Simulation summary

With HSEsol, we obtain for Al5Cu2NiIr2 (Cm, no. 8) (on the lattice of Co2NiCu2Al5) a calculated VBM–CBM gap of 0.00 eV.